According to LDA, sodium lithium oxide (NaLi5O6) [Cm] has a mean electron effective mass of 1.30 electron masses.
According to LDA, ZrSn3S3Se5 [P3m1] has a mean electron effective mass of 0.41 electron masses.
According to PBEsol, Rb4Au4Se3S [Imm2] has a mean electron effective mass of 0.37 electron masses.
According to PBEsol, Au2Al2Se3S [P1] has a mean electron effective mass of 0.26 electron masses.